Simulation summary

B2AsSb (P-4m2) (-2.25% biaxial strain in the (001) plane, other dimensions held) was studied in DFT (PBEsol), where its strain energy equals 15.45 meV per atom and its mean in-plane stress (negative in compression) equals -7.262 GPa.
AuCu3-type YPt3 (+1% biaxial strain in the (001) plane) was studied in PET-OMAD-S (machine-learned potential), where its strain energy equals 2.367 meV per atom and its mean in-plane stress (negative in compression) equals 2.214 GPa.